Calculated properties

When CaTi2O5 [P-1] is calculated with rigid-ion Morse (force field), the cell volume per atom is 12 A^3/atom.